{"compound": "ZnInGaTe2Se2", "space_group": "C2, no. 5", "method": "r2SCAN+rVV10 and r2SCAN", "largest thickness-shear coupling k² [%]": 1.0, "highest e_31,f under substrate clamping [C m⁻²]": 0.16, "maximum harvesting FOM (e_31,f)²/(ε_0ε_r) [GPa]": 0.28}
{"compound": "Y2CH2", "space_group": "P-3m1, no. 164", "system": "negative charge carriers (e⁻)", "method": "HSE06 + spin-orbit coupling", "Seebeck coefficient (1e+18 cm⁻³ doping, 600 K) [uV/K]": -37, "Seebeck coefficient (1e+19 cm⁻³ doping, 600 K) [uV/K]": -40, "Seebeck coefficient (1e+20 cm⁻³ doping, 600 K) [uV/K]": -64, "Seebeck coefficient (1e+21 cm⁻³ doping, 600 K) [uV/K]": -74}
{"compound": "alpha-quartz-type boron orthophosphate", "system": "hole-type charge carriers", "method": "r2SCAN + spin-orbit coupling", "Seebeck coefficient (1e+18 cm⁻³ doping, 600 K) [uV/K]": 839, "Seebeck coefficient (1e+19 cm⁻³ doping, 600 K) [uV/K]": 640, "Seebeck coefficient (1e+20 cm⁻³ doping, 600 K) [uV/K]": 442, "Seebeck coefficient (1e+21 cm⁻³ doping, 600 K) [uV/K]": 246}
{"compound": "Sr2Ir3O8", "space_group": "C2/m, no. 12", "method": "HSE06 hybrid DFT", "high-frequency relative permittivity": 6.18, "refractive index n": 2.49, "birefringence magnitude": 1.027, "optical reflectivity at photon energies below E_g": 0.182, "α_el [Å³ per formula unit]": 27.5}